Compound & Space group & Method & Result \\
\hline
Ba$_{6}$AsPo$_{2}$I$_{3}$ & C2/m, monoclinic & r2SCAN+rVV10 & states at Fermi level with spin-orbit coupling 0.40 per eV per atom \\
Fe$_{3}$Ir$_{3}$Si$_{2}$ & R3m, rhombohedral & r2SCAN & states at Fermi level with spin-orbit coupling 0.45 per eV per atom; cohesive energy with spin-orbit coupling 5.64 eV/atom \\
Au$_{3}$Zn$_{13}$ & Amm2, orthorhombic & r2SCAN & states at Fermi level with spin-orbit coupling 0.32 per eV per atom \\
Ba2PtIn6 & P-3m1 & r2SCAN & states at Fermi level with spin-orbit coupling 0.58 per eV per atom \\
Pt$_{6}$Cu$_{5}$Ga & Immm, orthorhombic & r2SCAN & states at Fermi level with spin-orbit coupling 0.44 per eV per atom \\
Pd$_{3}$InSn$_{2}$ & Cmcm, orthorhombic & r2SCAN & states at Fermi level with spin-orbit coupling 0.44 per eV per atom \\
TiTaGaC & P6$_{3}$mc, hexagonal & r2SCAN & states at Fermi level with spin-orbit coupling 0.28 per eV per atom \\
CaIr$_{3}$Sn$_{7}$ & R$\bar{3}$c, rhombohedral & r2SCAN & states at Fermi level with spin-orbit coupling 0.25 per eV per atom \\
TaMn$_{4}$Ir & F$\bar{4}$3m, cubic & r2SCAN & states at Fermi level with spin-orbit coupling 0.63 per eV per atom; cohesive energy with spin-orbit coupling 4.59 eV/atom \\
NiPt$_{4}$Al & Cmmm, orthorhombic & r2SCAN & states at Fermi level with spin-orbit coupling 0.58 per eV per atom; cohesive energy with spin-orbit coupling 5.30 eV/atom \\
Ag$_{12}$GaSn$_{3}$ & P4/mmm, tetragonal & r2SCAN & states at Fermi level with spin-orbit coupling 0.29 per eV per atom \\
BaAuGe3 & I4mm & r2SCAN & states at Fermi level with spin-orbit coupling 0.24 per eV per atom \\
Ta$_{2}$MoIr & P4/mmm, tetragonal & r2SCAN & states at Fermi level with spin-orbit coupling 0.52 per eV per atom \\
U$_{2}$Ga$_{3}$Al & P6$_{3}$/mmc, hexagonal & r2SCAN & states at Fermi level with spin-orbit coupling 0.42 per eV per atom \\
NiRhIr2 & Pmm2 & r2SCAN & states at Fermi level with spin-orbit coupling 1.01 per eV per atom; cohesive energy with spin-orbit coupling 5.66 eV/atom \\
HfAlGe & Cmcm, orthorhombic & r2SCAN & states at Fermi level with spin-orbit coupling 0.42 per eV per atom \\
CaPtAl & Pbcm, orthorhombic & r2SCAN & states at Fermi level with spin-orbit coupling 0.39 per eV per atom; cohesive energy with spin-orbit coupling 4.61 eV/atom \\
La2RhIn6Sn2 & P4/mmm & r2SCAN & states at Fermi level with spin-orbit coupling 0.38 per eV per atom \\
Ca$_{2}$Pt$_{5}$Si$_{3}$ & Ibam, orthorhombic & r2SCAN & states at Fermi level with spin-orbit coupling 0.50 per eV per atom; cohesive energy with spin-orbit coupling 5.37 eV/atom \\
La2AuZn5 & Cmcm & r2SCAN & states at Fermi level with spin-orbit coupling 0.61 per eV per atom \\
Ta$_{3}$Nb$_{2}$B$_{6}$ & Cmmm, orthorhombic & r2SCAN & states at Fermi level with spin-orbit coupling 0.25 per eV per atom; cohesive energy with spin-orbit coupling 7.42 eV/atom \\
Sc$_{3}$RuAu$_{2}$ & P4/mmm, tetragonal & r2SCAN & states at Fermi level with spin-orbit coupling 0.49 per eV per atom \\
Ti$_{5}$WC$_{5}$ & C2/m, monoclinic & r2SCAN & states at Fermi level with spin-orbit coupling 0.40 per eV per atom; cohesive energy with spin-orbit coupling 7.08 eV/atom \\
TaW$_{3}$ & Cmmm, orthorhombic & r2SCAN & states at Fermi level with spin-orbit coupling 0.38 per eV per atom; cohesive energy with spin-orbit coupling 7.64 eV/atom \\